Task: estimate the DFT (PBE) result for SnSiO4 (Pmn2_1, orthorhombic) (remark: doubtful: it includes the strain energy of another functional's geometry).
Answer: E_f -1.92 eV per atom

Q: What does PET-OMAD-S (machine-learned potential) give for TiTaAl4 (Amm2, orthorhombic)?
A: The E_f is -0.35 eV per atom.

Q: What does PET-MAD-S 1.6+D3(BJ) (machine-learned potential) give for CsMgBr3 (cesium magnesium bromide) (P6_3/mmc, hexagonal)?
A: The E_f is -2.10 eV per atom.

Q: What does SevenNet-0 (machine-learned potential) give for ScNbInC (P6_3mc, hexagonal)?
A: The E_f is -0.60 eV per atom.

Task: estimate the DFT (PBEsol) result for Ga3Al3Sb5P (Cm, monoclinic).
Answer: E_f -0.14 eV per atom

Q: What does LAK give for MgPbO2 (P4/nmm) (remark: doubtful: it includes the strain energy of another functional's geometry)?
A: The E_f is -2.01 eV per atom.

Q: What does DFT (PBEsol) give for β-NaFeO2-type magnesium silicon nitride?
A: The E_f is -1.28 eV per atom.

Task: estimate the DFT (PBE) result for Cs4TeSe5 (Cm, monoclinic).
Answer: E_f -0.85 eV per atom

Q: What does DFT (r2SCAN) give for BaPbS2 (P2_1/c, monoclinic)?
A: The E_f is -1.56 eV per atom.

Q: What does DFT (PBE) give for ScZnAlO4 (R3m, rhombohedral) (remark: doubtful: it includes the strain energy of another functional's geometry)?
A: The E_f is -2.47 eV per atom.

Task: estimate the SevenNet-l3i5 (machine-learned potential) result for YScGa4N6 (Cm, monoclinic).
Answer: E_f -0.84 eV per atom

Q: What does DFT (r2SCAN) give for a two-dimensional crystal of Bi3Sb3Se3Te5S (remark: doubtful: it includes the strain energy of another functional's geometry)?
A: The E_f is -0.26 eV per atom.

Task: estimate the DFT (PBE) result for tetragonal strontium hafnate (I4/mcm, tetragonal).
Answer: E_f -3.33 eV per atom
As measured, SrHfO3 (monoclinic) has a formation enthalpy of -1827 kJ/mol.

Task: estimate the MACE-MPA-0 (machine-learned potential) result for W4S3Se4Te (Cm, monoclinic) (remark: doubtful: it includes the strain energy of another functional's geometry).
Answer: E_f -0.57 eV per atom

Q: What does DFT (r2SCAN) give for wurtzite aluminum antimonide (P6_3mc, hexagonal)?
A: The E_f is -0.25 eV per atom.
When AlSb (zincblende, F-43m) is measured, the formation enthalpy is -0.26 eV/atom (300 K).

Q: What does PW91 give for Ca2OsH6 (Fm-3m)?
A: The E_f is -0.63 eV per atom.

Task: estimate the MACE-MPA-0 (machine-learned potential) result for Ba4HfTiZr2O12 (I4/mmm).
Answer: E_f -3.37 eV per atom

Q: What does optB88-vdW give for TaSe2 (P63/mmc)?
A: The E_f is -0.85 eV per atom.

Q: What does MACE-MPA-0 (machine-learned potential) give for Ce2PAs (R-3m, rhombohedral)?
A: The E_f is -1.46 eV per atom.

Task: estimate the DFT (PBE) result for HfZrSnGeO8 (Pm, monoclinic).
Answer: E_f -2.44 eV per atom

Q: What does DFT (LDA) give for WMoPt3Al7 (P312) (remark: doubtful: it includes the strain energy of another functional's geometry)?
A: The E_f is -0.42 eV per atom.

Task: estimate the DFT (LDA) result for Sb2Se2Te (R3m) (remark: doubtful: it includes the strain energy of another functional's geometry).
Answer: E_f -0.21 eV per atom

Q: What does DFT (PBEsol) give for Mg4ZnO5 (C2/m, monoclinic)?
A: The E_f is -2.50 eV per atom.

Q: What does DFT (PBEsol) give for Pd3Zn (P6_3/mmc, hexagonal) (remark: doubtful: it includes the strain energy of another functional's geometry)?
A: The E_f is -0.28 eV per atom.